{"compound": "Ga4TeSe3", "space_group": "P3m1", "system": "Si substituting for Ga (site 4 of 4), 25% Si", "method": "r²SCAN", "calculated gap between filled and empty levels [eV]": 0.000}